First-principles data

alpha-quartz silica [P3_221, #154], nearest-neighbor Mg_Si–N_O pair, charge +2, spin 1/2, about C1 symmetry, nucleus: O with 2 Si at 1.60 to 1.63 Å, 3.7 Å from the atom with the most spin by DD-PBE0 on HSE06 geometries → isotropic hyperfine parameter a for ¹⁷O -1.82 MHz, A_dip(¹⁷O) (A∥ = A_iso + 2A_dip) -0.42 MHz, C_Q(¹⁷O) -5.63 MHz, spin-up minus spin-down electron count in the atom's Voronoi cell 0.001 electrons
baddeleyite-type hafnium oxide, Ti_i defect, charge -1, spin 1/2, about C1 symmetry, nucleus: O with 1 Ti at 2.15 Å and 4 Hf at 2.15 to 2.27 Å, 2.15 Å from the atom with the most spin by PBEsol on HSE06 geometries → isotropic hyperfine parameter a for ¹⁷O -11.2 MHz, A_dip(¹⁷O) (A∥ = A_iso + 2A_dip) -0.56 MHz, C_Q(¹⁷O) 1.44 MHz, spin-up minus spin-down electron count in the atom's Voronoi cell 0.006 electrons
theta-alumina, V_Al defect, charge +1, spin 1, on the Al site with 4 O at a mean 1.77 Å, about C1 symmetry, nucleus: O with 1 O at 1.32 Å and 1 Al at 2.07 Å, 6.5 Å from the atom with the most spin by HSE06 hybrid DFT (remark: the state is in doubt) → isotropic hyperfine parameter a for ¹⁷O -27.4 MHz, A_dip(¹⁷O) (A∥ = A_iso + 2A_dip) -51.1 MHz, C_Q(¹⁷O) 16.5 MHz, asymmetry of the EFG tensor 0.76, spin-up minus spin-down electron count in the atom's Voronoi cell 0.588 electrons, s-orbital spin population in the atom's PAW sphere 0.011 electrons
InGaZnO4 (IGZO) [P2/m, #10], nearest-neighbor Ga_Zn–O_i pair, Ga and Zn ordered in rows, charge 0, spin 1/2, about C1 symmetry, nucleus: O with 2 Ga at 1.81 to 1.91 Å and 1 Zn at 2.13 Å, 2.09 Å from the atom with the most spin by PBEsol on HSE06 geometries (remark: this charge is never the stable one) → isotropic hyperfine parameter a for ¹⁷O -65.5 MHz, A_dip(¹⁷O) (A∥ = A_iso + 2A_dip) -60.4 MHz, C_Q(¹⁷O) -4.51 MHz, spin-up minus spin-down electron count in the atom's Voronoi cell 0.378 electrons